DFT results

When AgNiAs (F-43m, #216) is calculated with PET-OMat-S (machine-learned potential), the B0 is 107 GPa.